Q: What does r²SCAN give for Ru at the coincidence interface of Mo(110) with Ru(0001) (one solute atom per 1.05 nm², matched at 15:16 surface cells, rotated by 24.7°, Ru strained by 3% and 0.9%) (remark: not checked against measurements; an idealized interface, with no sites tried inside the Ru)?
A: The solute energy on the Ru cleavage surface minus that on a substitutional site in bulk Mo (negative means segregation) is 0.64 eV.

Q: What does PBEsol on r2SCAN geometries give for Ta-site La in amorphous TaB2 (sample mean, one value per site) (remark: not checked against measurements; a learned potential made the glass; other atoms move most in some hops; only 2 sites gave a value; sites were chosen for an easy hop of the host's atom)?
A: The migration energy for exchange with a neighbouring Ta vacancy is 1.07 eV.

Q: What does LAK on r2SCAN geometries give for an O atom (bonded to 2 In, 1 Ga and 1 Zn; to 1 In, 1 Ga and 1 Zn without the defect; 3.62 Å from the defect) at interstitial H (charge -1; as a hydroxyl; nearest metals In at 2.6 Å, In at 2.6 Å, In at 2.6 Å, Ga at 2.7 Å and Zn at 2.9 Å) in amorphous mixed oxide of indium, gallium and zinc in the atomic proportions 5:1:6 (remark: such values missed their lab check; a learned potential made the glass; it may ionize in a larger cell; metals trap two of the electrons, and in HSE06 such forms are almost never as stable as charge +1; includes a lasting rearrangement of the glass)?
A: The ¹⁷O C_Q is 1.39 MHz.

Q: What does PBEsol give for polar orthorhombic (Pca21) ZrO2 with Sr on 3.12% of the cation sites and Ta on 6.25% of the cation sites (stress-free, one quasi-random Zr29Ta2SrO64 cell, uniform polarization reversal with oxygen crossing the cation planes, through Pbcm) (remark: not checked against measurements)?
A: The ferroelectric switching energy barrier is 128.4 meV per formula unit, the energy of the switched state referenced to the as-built state, dopants staying on the same sites is 0.2 meV per formula unit and the spontaneous polarization Ps (half the switched charge along c) is 66.2 μC cm⁻².

Task: estimate the r2SCAN + defect scattering theory result for the (O_i–V_Al) defect complex in Al3Ti (titanium trialuminide) in I4/mmm (vacancy on the 2b Al site, in a hole beside the vacant site, D022 structure) (remark: not checked against measurements).
Answer: isotropic average of the dilute-limit defect resistivity per at.% 20.2 μΩ cm per at.%, a-axis residual resistivity per atomic percent in the dilute limit 16.3 μΩ cm per at.% and c-axis residual resistivity per atomic percent in the dilute limit 28.0 μΩ cm per at.%

Q: What does RPBE give for Mg cluster with 2 atoms on Al(111) (lowest-energy geometry found, no chemical reaction with the support) (remark: the same calculation in r2SCAN+rVV10 missed its lab check)?
A: The binding energy per atom relative to isolated adatoms (positive = bound) is 0.14 eV, the detachment energy of one atom to an isolated adatom is 0.28 eV, the excess energy per atom relative to the bulk metal is 0.39 eV and the mean adsorption energy per atom relative to free atoms (positive = exothermic) is 0.95 eV.

Q: What does r²SCAN give for an O_i center in hexagonal lanthanum oxide in P-3m1 (total spin moment of 0 μB in the 0 charge state and 1 μB in the -1 charge state, with a metastable structure in the -1 charge state) (remark: one charge is never the lowest (negative U); depends on the cell's size; the host also self-traps holes; such energies were too low in their lab check)?
A: The Eem^vert (h⁺ capture, initial q = -1) is 3.30 eV.

Q: What does r2SCAN-D4/SMD//B3LYP-D4 give for the aqueous cleavage of the Si-O bond of Si(CH3)2F-OSiH3 (a cluster model of a low-k organosilicate) by water (helped by H3PO4) (3 further explicit waters, etchant at 1 mol/L, associative path) (remark: this method missed its lab check)?
A: The relative Gibbs energy of the pre-reactive complex (25 °C, separated reactants as zero) is 26.4 kJ mol⁻¹, the Gibbs free energy of the first transition state (Si-O bond formation) relative to the separated reactants at 25 °C is 66.5 kJ mol⁻¹, the relative Gibbs energy of the intermediate adduct (25 °C, separated reactants taken as zero) is 62.7 kJ mol⁻¹, the G_rel of the second TS (Si–O bond rupture with 2 H transfers, 25 °C, isolated reactants = 0) is 81.1 kJ mol⁻¹ and the relative Gibbs energy of the post-reaction complex (25 °C, separated reactants as zero) is 28.3 kJ mol⁻¹.